Computed values

| formula | symmetry | functional | result |
|---|---|---|---|
| Zn4TeSe2S | I-4, no. 82 | HSE06+D3 | volume 23 Å³/atom |
| PdBaAs2(061) surface | Cmcm, no. 63 | DFT (r2SCAN) | work function Φ 3.5 eV |
| CrFeTeO6 | P42nm, no. 102 | r2SCAN+U (on a learned potential's structures, which DFT didn't relax again where its forces were small, with any size correction from that potential's own relaxations) | interstitial Cu migration barrier along the lowest-energy path 1.393 eV |
| RhSc16Pt15O56 | R-3m, no. 166 | DFT (r2SCAN) | calculated density 8.05 g cm⁻³; ΔE vs. competing phases 5 meV atom⁻¹; cohesive energy per atom 5.72 eV atom⁻¹ |